formula & space group & method & magnetic moment [μB/atom] \\
\hline
FeCr$_{3}$C$_{4}$ & Pmmm, No. 47 & DFT-r2SCAN & 0.89 \\